First-principles data

Formula; Space group; System; Functional; Result
Mg₂GeSiN₄; Pmn2₁; -; DFT (r2SCAN); "largest shear thickness coupling k2 8.2 %; largest clamped film e31f 1.20 C/m²; largest harvesting figure 16.8 GPa"
ordered ZnTe₀.₇₅Se₀.₂₅; P-43m; p-type transport; PBEsol on HSE06 bands + spin-orbit coupling; highest phonon energy 27 meV